Simulation summary

## amorphous SiO2/HfO2 gate stack with 75% Ag–25% Eu oxide dipole layer
DFT-r2SCAN results
remark: a learned potential made the glass
threshold voltage shift: -0.990 V
added stack thickness Δt: 2.13 angstrom
relative energy per cation (crystalline oxide = 0): -0.026 eV

## amorphous SiO2/HfO2 gate stack with 75% Sm–25% Bi oxide dipole layer
DFT-r2SCAN results
remark: a learned potential made the glass
threshold voltage shift: -0.619 V
added stack thickness Δt: 2.89 angstrom
relative energy per cation (crystalline oxide = 0): -0.299 eV

## amorphous SiO2/HfO2 gate stack with 50% Dy–50% Y oxide dipole layer
DFT-r2SCAN results
remark: a learned potential made the glass
threshold voltage shift: -0.301 V
added stack thickness Δt: 2.57 angstrom
relative energy per cation (crystalline oxide = 0): -0.036 eV

## amorphous SiO2/HfO2 gate stack with 75% Ba–25% Yb oxide dipole layer
DFT-r2SCAN results
remark: a learned potential made the glass
threshold voltage shift: -1.18 V
added stack thickness Δt: 2.94 angstrom
relative energy per cation (crystalline oxide = 0): -1.10 eV

## amorphous SiO2/HfO2 with an oxide layer of 75% Ti and 25% Mg
DFT-r2SCAN results
remark: a learned potential made the glass
threshold voltage shift: -0.209 V
added stack thickness Δt: 2.21 angstrom
relative energy per cation (crystalline oxide = 0): 0.119 eV

## amorphous SiO2/HfO2 with an oxide layer of 50% Ac and 50% Pm
DFT-r2SCAN results
remark: a learned potential made the glass
threshold voltage shift: -0.607 V
added stack thickness Δt: 3.01 angstrom
relative energy per cation (crystalline oxide = 0): -0.436 eV

## amorphous SiO2/HfO2 with an oxide layer of 50% Ge and 50% La
DFT-r2SCAN results
remark: a learned potential made the glass
threshold voltage shift: -0.325 V
added stack thickness Δt: 2.82 angstrom
relative energy per cation (crystalline oxide = 0): -0.192 eV

## amorphous SiO2/HfO2 with an oxide layer of 75% Ti and 25% Be
DFT-r2SCAN results
remark: a learned potential made the glass
threshold voltage shift: -0.066 V
added stack thickness Δt: 2.11 angstrom
relative energy per cation (crystalline oxide = 0): 0.239 eV